Computed values

TiCuLa2O6 (space group P4/mmm); r2SCAN+U; crystal density 6.67 g/cm^3; energy relative to the most stable decomposition products 86 meV/atom
VHfGe (space group I4/mmm); DFT (r2SCAN); crystal density 10.17 g/cm^3; N(EF) 0.46 per eV per atom
ZnSO4 (space group I-4); DFT (PBE); crystal density 2.80 g/cm^3; energy relative to the most stable decomposition products -62 meV/atom; cohesive energy 4.19 eV atom⁻¹; vs expt.: ZnSO4 (Pnma): cohesive energy 2389 kJ/mol, or 4.1267 eV per atom (standard enthalpy of atomisation at 298 K); ZnSO4 (zinkosite, Pnma): density 3.883 g/cm³ (298 K)
NiLa2Sb (space group Pnma); DFT (r2SCAN); crystal density 6.77 g/cm^3
AuMgY (space group P-62m); DFT (PBE); crystal density 7.48 g/cm^3; energy relative to the most stable decomposition products -56 meV/atom; cohesive energy 3.62 eV atom⁻¹; N(EF) 0.75 per eV per atom
Ru3Ni3Ca2B4 (space group P6/mmm); DFT (r2SCAN); crystal density 6.89 g/cm^3; cohesive energy 5.46 eV atom⁻¹; N(EF) 0.34 per eV per atom
RuMn2RbO6 (space group C2/m); DFT (r2SCAN); crystal density 5.21 g/cm^3; energy relative to the most stable decomposition products 10 meV/atom; cohesive energy 4.85 eV atom⁻¹
CoBiCsO4 (space group P6_3); r2SCAN+U; crystal density 5.24 g/cm^3
NaCdF3 (space group Pnma); DFT (r2SCAN); crystal density 4.60 g/cm^3; energy relative to the most stable decomposition products 29 meV/atom; cohesive energy 3.61 eV atom⁻¹
Gd2Cu4GeSi3 (space group P4/mmm); r2SCAN+rVV10; crystal density 7.59 g/cm^3; energy relative to the most stable decomposition products -1 meV/atom; cohesive energy 4.98 eV atom⁻¹; N(EF) 0.23 per eV per atom
Mg2In5Bi (space group P4/mmm); DFT (PBE); crystal density 6.52 g/cm^3; cohesive energy 2.16 eV atom⁻¹; N(EF) 0.47 per eV per atom
Fe3Co6Ge3O16 (space group P1); DFT (r2SCAN); crystal density 5.72 g/cm^3; cohesive energy 5.03 eV atom⁻¹
TaCoBa2O6 (space group I4/mmm); DFT (r2SCAN); crystal density 7.60 g/cm^3; cohesive energy 6.15 eV atom⁻¹
Bi2TbLi3 (space group P-3m1); DFT (r2SCAN); crystal density 7.28 g/cm^3; N(EF) 0.02 per eV per atom
Ba2SrTi3O9 (space group P63/mmc); DFT (r2SCAN); crystal density 5.56 g/cm^3; cohesive energy 6.43 eV atom⁻¹
Sr2LiF4 (space group P-3m1); DFT (r2SCAN); crystal density 3.49 g/cm^3; energy relative to the most stable decomposition products 40 meV/atom; cohesive energy 4.83 eV atom⁻¹; N(EF) 0.05 per eV per atom